| formula | space group | system | functional | remark | surface energy per unit area [J/m2] | lab value |
|---|---|---|---|---|---|---|
| Ni3S2 | R32 | (10-11) surface, 8.1 Å film | PET-OMat-S (machine-learned potential) | - | 0.70 | - |
| indium gallium aluminum arsenide (InGa2Al2As5) | R3m | (11-20)-oriented surface, slab thickness = 4.1 Å | GGA-PBEsol | - | 0.56 | - |
| (110)-oriented Na4H3F surface | P4/mmm | slab thickness = 9.6 Å | MACE-MPA-0 (machine-learned potential) | - | 0.28 | - |
| Ge2N2O | Cmc21 | (010) surface, 11.7 Å film | WC | doubtful: it includes the strain energy of another functional's geometry | 1.53 | - |
| (10-10)-oriented anti-NiAs-type NbN surface | - | slab thickness = 7.8 Å | GGA-PBE | - | 2.15 | - |
| (0001)-oriented A-type Sc2O3 surface | - | slab thickness = 5.5 Å | GGA-PBEsol | - | 0.61 | - |
| ScB12 | Fm-3m | (001) surface, 3.7 Å film | PET-MAD-S 1.6 (machine-learned potential) | - | 3.62 | - |
| potassium yttrium sulfide (KYS2) | R-3m | (11-20)-oriented surface, slab thickness = 8.1 Å | r²SCAN | doubtful: it includes the strain energy of another functional's geometry | 0.74 | - |
| magnesium zinc oxide (Mg2ZnO3) | I4/mmm | (001)-oriented surface, slab thickness = 12.7 Å | LDA | doubtful: it includes the strain energy of another functional's geometry | 1.17 | - |
| vanadium manganese silicide (VMn2Si) | Fm-3m | (110)-oriented surface, slab thickness = 5.9 Å | GGA-PBEsol | doubtful | 2.98 | - |
| sodium niobium oxide (NaNbO2) | P63/mmc | (11-20)-oriented surface, slab thickness = 6.0 Å | SevenNet-0 (machine-learned potential) | - | 1.39 | - |
| (110)-oriented B2 CeTe surface | - | slab thickness = 5.3 Å | LDA | - | 0.74 | - |
| AlSc2N3 | Immm | (001) surface, 18.5 Å film | PET-MAD-S 1.6 (machine-learned potential) | - | 3.02 | - |
| (110)-oriented rock-salt CdSe surface | - | slab thickness = 8.0 Å | r²SCAN | - | 0.54 | - |
| (100)-oriented t-ZrO2 surface | - | slab thickness = 8.9 Å | GGA-PBE | doubtful: it includes the strain energy of another functional's geometry | 1.29 | ZrO2 (tetragonal, P42/nmc): mean surface energy = 0.9 J/m² (nanostructure, surface enthalpy, nanocrystalline samples, area from XRD crystallite size, oxide melt solution calorimetry) |
| tantalum tungsten nitride (TaWN2) | P-6m2 | (11-20)-oriented surface, slab thickness = 8.7 Å | GGA-PBE | doubtful: it includes the strain energy of another functional's geometry | 2.22 | - |
| (010)-oriented Ge2BiSbTe5 surface | Cm | slab thickness = 6.0 Å | GGA-PBEsol | - | 0.15 | - |
| (11-20)-oriented intermetallic NiFe surface | P-6m2 | slab thickness = 3.7 Å | GGA-PBE | - | 2.61 | - |
| scandium indium nitride (ScInN2) | P3m1 | (11-20)-oriented surface, slab thickness = 7.1 Å | GGA-PBEsol | doubtful: it includes the strain energy of another functional's geometry | 1.53 | - |
| PtCu3 | Pm-3m | (111) surface, 10.8 Å film | GGA-PBEsol | doubtful: it includes the strain energy of another functional's geometry | 1.71 | - |
| (100)-oriented Ga3P2As surface | I-4m2 | slab thickness = 3.9 Å | GGA-PBE | doubtful: it includes the strain energy of another functional's geometry | 0.51 | - |
| InGaPSb | R3m | (11-20) surface, 6.4 Å film | GGA-PBE | - | 0.33 | - |
| chromium fluoride (CrF2) | P21/c | (001)-oriented surface, slab thickness = 7.1 Å | r²SCAN | doubtful: it includes the strain energy of another functional's geometry | 1.04 | - |
| (110)-oriented intermetallic TiCoNiAl surface | P4mm | slab thickness = 8.3 Å | GGA-PBEsol | - | 1.79 | - |